First-principles data

A (0001) slab of trizirconium tetranitride (Zr₃N₄) (R-3m) was studied in PBEsol, where its surface formation energy equals 0.62 J/m^2.